Simulation summary

compound & space group & method & calculated band gap [eV] \\
\hline
Ag3IrTa2S6 & R-3m & hybrid DFT (HSE06) & 0.3 \\